thermal ALD of Ru on Ru(0001) from Ru(MeCp)2, then O2, then CH3OH, doses: 10 Pa for 2 s then 100 Pa for 10 s then 100 Pa for 10 s, with 5 s purges
functional: a mean-field microkinetic model on rev-vdW-DF2 (worse than guessing on published processes)
remark: this model missed its lab check; the model has no sink for the precursor's carbon, so any that stays limits growth; rests on which adsorbates are assumed to crowd each other; the precursor may go on decomposing, so the real window may end far lower; the film may be impure
lowest temperature of the ALD window (scanned from 50 to 400 °C): 200 °C

thermal atomic layer deposition of Ir on Ir(111) using IrCl(CO)₃, O₃ and H₂, pulsed in that order, doses: 10 Pa for 2 s then 100 Pa for 10 s then 100 Pa for 10 s, with 5 s purges
functional: a mean-field microkinetic model on r²SCAN+rVV10//rev-vdW-DF2 (worse than guessing on published processes)
remark: this model missed its lab check; the model has no sink for the precursor's carbon, so any that stays limits growth
lowest temperature of the ALD window (scanned from 50 to 400 °C): 100 °C

ABC-type thermal ALD of Rh on Rh(211) (A = Rh(C2H4)2Cp, B = O₃, C = H₂), doses: 10 Pa for 2 s then 100 Pa for 10 s then 100 Pa for 10 s, with 5 s purges
functional: a mean-field microkinetic model on r²SCAN+rVV10//rev-vdW-DF2 (worse than guessing on published processes)
remark: this model missed its lab check; every site acts as a step edge in the model; the precursor already loosens a ligand as it lands; the model has no sink for the precursor's carbon, so any that stays limits growth; saturation is unsure, as dense layers rebuild the surface; the slab's lower magnetic state isn't used
lowest temperature of the ALD window (scanned from 50 to 400 °C): 125 °C

thermal ALD of Mo on Mo(110) from Mo(PhMe)2, then H2O2, doses: 10 Pa for 2 s then 100 Pa for 10 s, with 5 s purges
functional: a mean-field microkinetic model on rev-vdW-DF2 (worse than guessing on published processes)
remark: this model missed its lab check; depends on steps whose barriers are unknown; the model has no sink for the precursor's carbon, so any that stays limits growth; saturation is unsure, as dense layers rebuild the surface; rests on which adsorbates are assumed to crowd each other; the precursor may go on decomposing, so the real window may end far lower; the film may be impure
lowest temperature of the ALD window (scanned from 50 to 400 °C): 375 °C